DFT results

CrV2SbO8 [C2/m] by r²SCAN+U -> volume per atom 10.3 Å³/atom
Ba₂BiTaO₆ [I4/m] by r²SCAN -> volume per atom 15.8 Å³/atom